With r²SCAN-D4//PBE0-D3(BJ), we obtain for the gas-phase reaction vtms → Si(CH2)(CH3)2 + C2H4 (vtms: vinyltrimethylsilane, SiC5H12) (remark: not checked against measurements) a reaction enthalpy at 298 K of 220.3 kJ/mol.
With PW6B95-D3(BJ)//ωB97X-D3(BJ), we obtain for the gas-phase ligand exchange ScCp2Cl + BH3 → ScHCp2 + BH2Cl (remark: not checked against measurements) a reaction enthalpy at 298 K of 117.4 kJ/mol.
With PBE0-D3(BJ), we obtain for the gas-phase reaction HfCl4 → HfCl3 + Cl (remark: not checked against measurements) a reaction enthalpy at 298 K of 499.5 kJ/mol and a reaction entropy at 298 K and 1 bar of 144 J/(mol K).
With PBE0-D3(BJ)//ωB97X-D3(BJ), we obtain for the gas-phase silylation MoH2Cp2 + SiH4 → MoH(SiH3)Cp2 + H2 (remark: not checked against measurements) a reaction enthalpy at 298 K of -31.5 kJ/mol.